Calculated properties

Sc2NbVO8 (Amm2); mBJ; calculated minimum direct band gap: 3.899 eV